We ran r²SCAN+rVV10 on BaPd2SnSe4 (No. 121) and found that its interband contribution to ε_2 at 0.5 eV is 30, its interband contribution to ε_2 at 0.75 eV is 18, its interband contribution to ε_2 at 1 eV is 11, its interband contribution to ε_2 at 1.25 eV is 11, its interband contribution to ε_2 at 1.5 eV is 11 and its interband contribution to ε_2 at 2 eV is 7.0.